We ran HSE06 on a neutral aluminum-on-indium antisite (AlIn) in InAl₂BN₄ (P-42m, #111) (32-site supercell) and found that its mean outward NN displacement Δr around the defect is -0.192 Å and its largest displacement magnitude among host-lattice atoms is 0.197 Å.